Task: estimate the RPBE//rev-vdW-DF2 result for the reaction Cu(dmap)* → Cu* + dmap* on Al/Cu-terminated η2-CuAl(001) (axes b < c < a) (dmap: 1-dimethylamino-2-propoxide) (remark: this method puts whole depositions too far uphill).
Answer: reaction energy (each species adsorbed separately) 0.25 eV

Q: What does r²SCAN+rVV10//rev-vdW-DF2 give for the reaction ZrCp2Cl2* + AlCl3* → ZrCp2Cl* + AlCl4* on Al-terminated D023-ZrAl3(110) (remark: this method puts whole depositions too far uphill)?
A: The reaction energy (each species adsorbed separately) is -0.02 eV.